Computed values

monoclinic HfO2 (#14), nearest-neighbor Nb_Hf–Si_Hf pair, charge 0, spin 1/2, about C1 symmetry, nucleus: O with 2 Hf at 2.04 to 2.10 Å and 1 Nb at 2.07 Å, 2.07 Å from the atom with the most spin by r2SCAN on HSE06 geometries (remark: in a test radical the isotropic part was over 25% off the all-electron value) → isotropic ¹⁷O hyperfine coupling a -0.35 MHz, axial ¹⁷O hyperfine coupling b (A∥ = a + 2b) -3.01 MHz